DFT results

formula; symmetry; system; theory; average lattice constant a (per host unit cell) [Å]
tungsten; Im-3m; ordered alloy with yttrium at a site fraction x = 1/16 on the tungsten sublattice, W15Y cell in Pm-3m, no net charge; RPBE; 3.224